triclinic S3O8 (No. 1)
functional: HSEsol
calculated band gap: 4.69 eV